DFT results

r2SCANh predicts that hexagonal Tc4Li3ON7 (No. 186) has an E_form of -0.57 eV per atom.